Simulation summary

MoO(C2H5)Cl2 on Mo(110); rev-vdW-DF2 (remark: this method missed its lab check); formation energy with Mo(s), CH4(g), HCl(g), H2O(g) and H2(g) as reference species: -3.31 eV
vacant C site near the SiO2/4H-SiC interface, SiO2 on both polar faces, 3.1 Å into the 4H-SiC from interface 2, the C face, (000-1), of 4H-SiC against SiO2, at a site bonded to 4 Si, Fermi level at the VBM of 4H-SiC, against graphite; HISS (remark: one site in one model; not checked against measurements); defect formation energy E_f for q = +2: 1.45 eV; defect formation energy E_f for q = +1: 3.07 eV; defect formation energy E_f for q = -1: 7.84 eV; defect formation energy E_f for q = -2: 11.09 eV
interstitial H near the Si(001)/Al2O3 interface, 0.2 Å into the Si from interface 2, the lower (001) face of Si against Al2O3, bonded to 1 O at charge +1, bonded to 1 Si at charge -1, Fermi level at the VBM of Si, against H2 molecules; r²SCAN (remark: one site in one model; not converged with the cell's size; its depth differs with its charge; not checked against measurements); defect formation energy E_f for q = +1: 0.56 eV
N_O in amorphous In-Ga oxide (In:Ga = 2:1), O site with bonds to Ga (1.92, 1.94 Å) and In (2.06 Å) before defect formation, ε_F at the CBM, μ = ½E(N2) and ½E(O2); HSE06 (relaxed in HSE06) (remark: a learned potential made the glass; not checked against measurements, and a related check on crystals missed; one site in one model; the glass itself moved as HSE06 relaxed it); E^f (q = +1): 4.17 eV; E^f (q = -1): 4.07 eV